Computed values

When ordered Hf$_{0.5}$Zr$_{0.5}$O$_2$ (P2$_1$/m, monoclinic) (shear strain of +3.38% between the [001] and [010] directions) is calculated with GGA-PBE, the mean distance to the nearest neighbour is 2.064 Å, the shortest distance from Zr to its first shell of neighbours is 2.074 Å and the longest distance from Zr to its first shell of neighbours is 2.085 Å. We ran GGA-PBE on Ga$_3$AsSb$_2$ (Imm2, orthorhombic) (under uniaxial strain of +1% in the [010] direction, other dimensions fixed) and found that its mean distance to the nearest neighbour is 2.572 Å, its shortest distance from Ga to its first shell of neighbours is 2.509 Å and its longest distance from Ga to its first shell of neighbours is 2.705 Å. When SnBaO$_2$S (Pm, monoclinic) (fixed BaTiO$_2$S cell) is calculated with GGA-PBE, the mean distance to the nearest neighbour is 2.228 Å and the mean distance from the Sn site to its 3 nearest neighbours is 2.019 Å. When Sn$_5$SiGe$_6$ (P31m, trigonal) (shear strain of +3% between the [1$\bar{1}$00] and [11$\bar{2}$0] directions) is calculated with r²SCAN, the mean distance to the nearest neighbour is 2.541 Å, the shortest distance from Ge to its first shell of neighbours is 2.413 Å and the longest distance from Ge to its first shell of neighbours is 2.692 Å. When Fe$_3$Cr$_3$Ge$_2$ (Amm2, orthorhombic) (shear strain of +1.5% between the [100] and [010] directions) is calculated with GGA-PBEsol, the mean distance to the nearest neighbour is 2.473 Å, the shortest distance from Cr to its first shell of neighbours is 2.451 Å and the longest distance from Cr to its first shell of neighbours is 2.670 Å. We ran GGA-PBEsol on monoclinic HfO2 (P21/c) (+4.5% biaxial strain in the (001) plane, other dimensions held) and found that its mean distance to the nearest neighbour is 2.104 Å, its shortest distance from Hf to its first shell of neighbours is 2.080 Å and its longest distance from Hf to its first shell of neighbours is 2.408 Å. When AlCo$_3$C (Pm$\bar{3}$m, cubic) (fixed Co$_3$SnC cell) is calculated with GGA-PBE, the mean distance to the nearest neighbour is 2.079 Å and the mean distance from the Al site to its 12 nearest neighbours is 2.716 Å. We ran GGA-PBE on Fe$_2$BaS$_3$ (Cmcm, orthorhombic) (under uniaxial strain of +1.5% in the [100] direction, other dimensions fixed) (remark: doubtful) and found that its mean distance to the nearest neighbour is 2.359 Å, its shortest distance from Fe to its first shell of neighbours is 2.173 Å and its longest distance from Fe to its first shell of neighbours is 2.176 Å. We ran GGA-PBEsol on rhombohedral Al$_4$C$_3$ (+4.5% biaxial strain parallel to (11$\bar{2}$0), zero out-of-plane strain) and found that its mean distance to the nearest neighbour is 2.022 Å, its shortest distance from C to its first shell of neighbours is 1.990 Å and its longest distance from C to its first shell of neighbours is 2.302 Å. When MoB$_2$ (P6/mmm, hexagonal) (fixed MnB$_2$ cell) is calculated with GGA-PBEsol, the mean distance to the nearest neighbour is 1.899 Å and the mean distance from the Mo site to its 12 nearest neighbours is 2.247 Å. When HgPbF$_3$ (R3c, rhombohedral) (fixed CaHgF$_3$ cell) is calculated with GGA-PBEsol, the mean distance to the nearest neighbour is 2.382 Å and the mean distance from the Pb site to its 6 nearest neighbours is 2.405 Å. We ran GGA-PBEsol on PdPtFe$_2$ (Pmm2, orthorhombic) (fixed Fe$_2$PtNi cell) and found that its mean distance to the nearest neighbour is 2.553 Å and its mean distance from the Pd site to its 12 nearest neighbours is 2.594 Å. When 4H-Ge (P63/mmc) (+1.8% shear strain between [1-100] and [11-20]) is calculated with GGA-PBE, the mean distance to the nearest neighbour is 2.489 Å, the shortest distance from Ge to its first shell of neighbours is 2.489 Å and the longest distance from Ge to its first shell of neighbours is 2.514 Å. We ran GGA-PBEsol on ordered CuIn$_{0.5}$Ga$_{0.5}$Se$_2$ (I$\bar{4}$, tetragonal) (shear strain of +1.5% between the [001] and [100] directions) and found that its mean distance to the nearest neighbour is 2.424 Å, its shortest distance from Ga to its first shell of neighbours is 2.450 Å and its longest distance from Ga to its first shell of neighbours is 2.458 Å. We ran GGA-PBE on AlH3 (R-3c) (-2.4% biaxial strain in the (0001) plane, other dimensions held) and found that its mean distance to the nearest neighbour is 1.720 Å, its shortest distance from Al to its first shell of neighbours is 1.720 Å and its longest distance from Al to its first shell of neighbours is 1.720 Å. We ran GGA-PBEsol on ZrSi$_2$N$_4$ (R3m, rhombohedral) (fixed GeSi$_2$N$_4$ cell) and found that its mean distance to the nearest neighbour is 1.801 Å and its mean distance from the Zr site to its first shell of neighbours is 1.995 Å. When α-B (R-3m) (+2.4% shear strain between [1-100] and [0001]) is calculated with GGA-PBEsol, the mean distance to the nearest neighbour is 1.720 Å, the shortest distance from B to its first shell of neighbours is 1.651 Å and the longest distance from B to its first shell of neighbours is 1.992 Å. When FeNi3B2 (Fmm2) (+1.5% biaxial strain in the (100) plane, other dimensions held) is calculated with GGA-PBE, the mean distance to the nearest neighbour is 2.150 Å, the shortest distance from B to its first shell of neighbours is 2.112 Å and the longest distance from B to its first shell of neighbours is 2.181 Å. We ran GGA-PBEsol on an ultrathin sheet of MoS$_2$ and found that its mean distance to the nearest neighbour is 2.410 Å, its height between the outermost atoms is 3.208 Å, its lattice constant a is 3.115 Å and its mean distance from the Mo site to its 6 nearest neighbours is 2.410 Å. We ran GGA-PBE on an ultrathin sheet of SnSe$_2$ (biaxial strain ε$_∥$ = -1.2%) and found that its mean distance to the nearest neighbour is 2.732 Å, its height between the outermost atoms is 3.222 Å, its shortest distance from Sn to its first shell of neighbours is 2.732 Å and its longest distance from Sn to its first shell of neighbours is 2.732 Å. When ordered CdS$_{0.1}$Se$_{0.9}$ (Cm, monoclinic) (shear strain of +4.5% between the [010] and [100] directions) is calculated with GGA-PBEsol, the mean distance to the nearest neighbour is 2.606 Å, the shortest distance from S to its first shell of neighbours is 2.532 Å and the longest distance from S to its first shell of neighbours is 2.568 Å. We ran GGA-PBEsol on VTaO$_5$ (Cmcm, orthorhombic) (fixed TaNbO$_5$ cell) and found that its mean distance to the nearest neighbour is 1.880 Å and its mean distance from the V site to its 5 nearest neighbours is 1.861 Å. We ran GGA-PBE on ordered In$_{0.5}$Al$_{0.5}$Sb (Cm, monoclinic) (+1% biaxial strain parallel to (100), zero out-of-plane strain) and found that its mean distance to the nearest neighbour is 2.868 Å, its shortest distance from In to its first shell of neighbours is 2.984 Å and its longest distance from In to its first shell of neighbours is 3.860 Å. When delta-SnAu (P6$_3$/mmc, hexagonal) (+3% biaxial strain parallel to (10$\bar{1}$0), zero out-of-plane strain) is calculated with r²SCAN, the mean distance to the nearest neighbour is 2.906 Å, the shortest distance from Sn to its first shell of neighbours is 2.929 Å and the longest distance from Sn to its first shell of neighbours is 2.937 Å. When an ultrathin sheet of FeCl$_2$ (fixed MgCl$_2$ cell) is calculated with GGA-PBEsol, the mean distance to the nearest neighbour is 2.469 Å, the height between the outermost atoms is 2.648 Å and the mean distance from the Fe site to its 6 nearest neighbours is 2.469 Å. We ran GGA-PBEsol on Zr$_2$LuYO$_7$ (Imma, orthorhombic) (fixed LaLuZr$_2$O$_7$ cell) and found that its mean distance to the nearest neighbour is 2.144 Å and its mean distance from the Y site to its 8 nearest neighbours is 2.464 Å. When an ultrathin sheet of Bi$_2$Te$_2$Se (biaxial strain ε$_∥$ = +2%) is calculated with GGA-PBE, the mean distance to the nearest neighbour is 3.064 Å, the height between the outermost atoms is 7.278 Å, the shortest distance from Bi to its first shell of neighbours is 2.926 Å and the longest distance from Bi to its first shell of neighbours is 3.295 Å. We ran GGA-PBE on Ti$_2$SnBa$_3$O$_9$ (P4/mmm, tetragonal) (under uniaxial strain of +1.6% in the [001] direction, other dimensions fixed) and found that its mean distance to the nearest neighbour is 2.200 Å, its shortest distance from Sn to its first shell of neighbours is 2.046 Å and its longest distance from Sn to its first shell of neighbours is 2.180 Å. We ran GGA-PBEsol on rutile-type WO$_2$ (+2.4% biaxial strain parallel to (001), zero out-of-plane strain) and found that its mean distance to the nearest neighbour is 2.015 Å, its shortest distance from O to its first shell of neighbours is 2.015 Å and its longest distance from O to its first shell of neighbours is 2.071 Å. When Hf$_2$SnBaO$_6$ (Amm2, orthorhombic) (under uniaxial strain of +1.5% in the [100] direction, other dimensions fixed) is calculated with GGA-PBE, the mean distance to the nearest neighbour is 2.166 Å, the shortest distance from Ba to its first shell of neighbours is 2.881 Å and the longest distance from Ba to its first shell of neighbours is 3.093 Å. We ran GGA-PBE on ordered Mg$_{0.5}$Zn$_{0.5}$Se$_{0.75}$Te$_{0.25}$ (Cm, monoclinic) (fixed Mg$_2$Cd$_2$Se$_3$Te cell) and found that its mean distance to the nearest neighbour is 2.631 Å and its mean distance from the Zn site to its 4 nearest neighbours is 2.639 Å. We ran GGA-PBE on Sn$_3$ZnS$_4$ (R$\bar{3}$m, rhombohedral) (fixed CdSn$_3$S$_4$ cell) and found that its mean distance to the nearest neighbour is 2.853 Å and its mean distance from the Zn site to its 6 nearest neighbours is 2.715 Å.